First-principles data

Formula & Symmetry & Case & Functional & Remark & γ_surf [J/m2] \\
\hline
KTlAu2Te2 & P-3m1 & (11-20) surface, 9.3 Å film & PBEsol & - & 0.31 \\
(110)-oriented AuAsTe surface & #62 & film thickness 8.5 Å & mBEEF & doubtful: it includes the strain energy of another functional's geometry & 0.34 \\
(101)-oriented LaRhAsF surface & #129 & film thickness 10.9 Å & HSE06 & doubtful: it includes the strain energy of another functional's geometry & 1.04 \\
(010)-oriented TaRu₃Co₂Al₄ surface & #38 & film thickness 6.3 Å & PBEsol & - & 2.55 \\